First-principles data

bare Mo(110) surface, surface Mo atom (bonded to 10 Mo, and to I of the adsorbate; level with the adsorbate-free surface's top heavy atom; one of 2 alike) beside intact adsorbed HI, surface concentration Γ = 0.89 nm⁻² by PBEsol ΔSCF on r2SCAN+rVV10 geometries (remark: its lab check passed, but had no case like this; at best metastable, as a reacted form is lower) => Mo 3d5/2 core-level binding energy relative to EF (calibrated against one experimental peak) 227.69 eV, Mo 3d5/2 core-level shift with respect to the substrate line -0.21 eV
m-HfO2(010) between Mo(110) electrodes, Mo atom (bonded to 1 O at 2.23 Å and 10 Mo at 2.65 to 3.26 Å; 3.1 Å from the defect's centre; in the electrode's outer plane) at H on O's site (1.8 Å into the monoclinic HfO2(010) from the electrode's outer plane) in a stack by LAK ΔSCF on r2SCAN geometries (remark: atoms' shifts narrowly missed their lab check; one small model of the interface; atoms move off their sites) => Mo 3d5/2 BE (vs. EF, calibrated to one measured line) 228.07 eV, Mo 3d XPS chemical shift from the mean line of the electrode interior in the defect-free stack -0.11 eV
amorphous SiO2 with 4.1 F per nm², Mo atom (bonded to 4 N) of intact adsorbed Mo(NtBu)2(NMe2)2, coverage 0.69 per nm² by PBEsol ΔSCF on r2SCAN+rVV10 geometries (remark: its lab check passed, but had no case like this; one small patch, and a learned potential made the glass; the surface is metastable, as it has a lower form; its calibration, in a metal, may not carry over; less sure for a transition metal in a compound) => Mo 3d5/2 core ionization energy (relative to the vacuum level of the surface with no adsorbate, calibrated using one experimental peak) 235.87 eV